Within PBEsol (partly with r²SCAN force constants) + T-matrix and Boltzmann transport, a Ge substitutional on Sb in zinc-blende AlSb (q = -1, defect density 1×10²⁰ cm⁻³, without phonon-carrier scattering) (remark: the same calculation in r2SCAN missed its lab check on dopants that give free carriers; the defect's scattering is probably a little low) is found to have a κL (300 K, boundary MFP 20 nm) of 4.48 W m⁻¹ K⁻¹, a κL (300 K, boundary MFP 100 nm) of 10.2 W m⁻¹ K⁻¹ and a κL (300 K, boundary MFP 1000 nm) of 20.4 W m⁻¹ K⁻¹.
A Mg substitutional on Ga in ZnInGaO₄ [R3m] (orientationally averaged, ordered configuration, 1×10²⁰ cm⁻³ defects in the -1 charge state, without scattering by free carriers) was studied in PBEsol (partly with r²SCAN force constants) + T-matrix and Boltzmann transport (remark: the same calculation in r2SCAN missed its lab check on dopants that give free carriers; the real, disordered material conducts heat much less well), where its lattice thermal conductivity at 300 K with defect scattering from the mass difference only equals 22.7 W m⁻¹ K⁻¹.